DFT results

When Cd2TeSe in I-42d (face: (1 0 2)) is calculated with r2SCAN+rVV10, the proportion of the equilibrium crystal habit covered by {102} faces is 63 %.